DFT results

## Mg5HgO6 in P-6m2
r²SCAN results
E_f: -2.41 eV/atom

## In3GaN3Sb in Pmm2
r2SCAN+SOC results
E_f: 0.03 eV/atom

## orthorhombic Ca2ThTe3S in Amm2, orthorhombic
SevenNet-0 (machine-learned potential) results
E_f: -1.62 eV/atom

## tetragonal LiLa2AuO2Se2 in P-4m2, tetragonal
r2SCAN+D4 results
E_f: -2.43 eV/atom

## monoclinic ordered Cd0.25Hg0.25Zn0.5Se in Cm, monoclinic
GGA-PBEsol results
E_f: -0.51 eV/atom

## tetragonal ordered SrCdSi0.5Ge0.5 in P4mm, tetragonal
optPBE-vdW results
E_f: -0.41 eV/atom

## monoclinic ordered LiTlS0.5Te1.5 in C2, monoclinic
LDA results
remark: doubtful: it includes the strain energy of another functional's geometry
E_f: -0.47 eV/atom

## orthorhombic AgCu2Al4 in Cmmm, orthorhombic
HSE06 results
E_f: -0.07 eV/atom

## tetragonal PtCuGa4 in P4/mmm, tetragonal
rev-vdW-DF2 results
remark: doubtful: it includes the strain energy of another functional's geometry
E_f: -0.30 eV/atom

## tetragonal Cs2NiBr5 in I4mm, tetragonal
SevenNet-l3i5 (machine-learned potential) results
E_f: -1.11 eV/atom

## cubic TiNbVW in F-43m, cubic
MACE-MPA-0 (machine-learned potential) results
E_f: 0.02 eV/atom

## orthorhombic ordered Mg0.5Cd0.5As2 in F222, orthorhombic, 1/1 superlattice
r²SCAN results
E_f: -0.29 eV/atom

## rhombohedral Ba2NiLi in R3m, rhombohedral
r²SCAN results
E_f: 0.13 eV/atom

## Ti2Re in P-3m1
PET-OMAD-S (machine-learned potential) results
E_f: -0.30 eV/atom

## Ru6ZnSi in P4/mmm
GGA-PBEsol results
E_f: 0.02 eV/atom

## Sc2Mg in Cmcm
HSE06 results
E_f: -0.04 eV/atom

## cubic ScTaMo4 in F-43m, cubic
SOGGA results
E_f: 0.00 eV/atom

## trigonal BaLaNi2P2 in P-3m1, trigonal
LDA results
remark: doubtful: it includes the strain energy of another functional's geometry
E_f: -1.02 eV/atom

## monoclinic BaGaH5 in P21, monoclinic
r²SCAN results
E_f: -0.34 eV/atom

## hexagonal ordered Li3As0.5Sb0.5 in P-6m2, hexagonal
r²SCAN results
E_f: -0.79 eV/atom

## monoclinic Li2CaI4 in C2/m, monoclinic
GGA-PBEsol results
E_f: -1.55 eV/atom

## cubic Cs2KRhCl6 in Fm-3m, cubic
PET-OMat-S (machine-learned potential) results
E_f: -1.65 eV/atom

## orthorhombic HfAu4Zn in Cmmm, orthorhombic
r²SCAN results
E_f: -0.42 eV/atom

## trigonal TiP2O6F2 in P-3m1, trigonal
LDA results
remark: doubtful: it relaxed to a cell whose proportions differ from the given one's by over 8%
E_f: -2.85 eV/atom

## orthorhombic Ca2AgAuCu2Si4 in C222, orthorhombic
PET-OMat-S (machine-learned potential) results
E_f: -0.38 eV/atom

## tetragonal SrPtSi3 in I4mm, tetragonal
PET-OMAD-S (machine-learned potential) results
E_f: -0.73 eV/atom

## BaAuSn in P63/mmc
LDA results
E_f: -0.72 eV/atom

## monoclinic ordered Al1.5Ga0.5S2Se in Cm, monoclinic
HSE06 results
E_f: -1.05 eV/atom

## trigonal ordered Cs0.5Na0.5AgSe in P-3m1, trigonal
GGA-PBEsol results
E_f: -0.63 eV/atom

## orthorhombic LaAg4Zn in Cmmm, orthorhombic
GGA-PBEsol results
E_f: -0.21 eV/atom

## cubic Ir7Ga in Fm-3m, cubic
LDA results
remark: doubtful: it includes the strain energy of another functional's geometry
E_f: -0.06 eV/atom

## orthorhombic BeHgS2 in Pmn21, orthorhombic
HSE06 results
remark: doubtful: it includes the strain energy of another functional's geometry
E_f: -0.62 eV/atom